First-principles data

Y2Pt5Ga4 in P-3m1, temperature: 1200 / PET-MAD corrected by r2SCAN, by classical dynamics / mean CLTE, 300 K to 1200 K (MD, DFT-corrected potential): 13.7 ppm/°C